compound, functional, remark, result
N diffusion along the Σ9 (221)[1-10] symmetric tilt grain boundary in fcc Ir, DFT-PBEsol, the same calculation in r2SCAN missed its lab check, "Q along [1-10] (formation + migration) 0.66 eV; Q along [11-4] (formation + migration) 2.08 eV; activation energy difference relative to bulk diffusion, along the easiest direction -1.44 eV; lowest grain-boundary diffusion activation energy relative to bulk, including the segregation energy -2.83 eV"
boundary diffusion of B in hcp Ru along the (20-21)[1-210] symmetric tilt boundary, DFT-PBEsol, the same calculation in r2SCAN missed its lab check, "Q along [1-210] (formation + migration) 1.01 eV; Q along [10-1-4] (formation + migration) 3.49 eV; activation energy difference relative to bulk diffusion, along the easiest direction -0.79 eV; lowest grain-boundary diffusion activation energy relative to bulk, including the segregation energy -2.44 eV"